DFT results

Calculations on VNi in Amm2, No. 38 with MEAM (force field) yield a frequency of the lowest Γ-point optical mode (negative values denote imaginary frequencies) of -93.28 cm-1.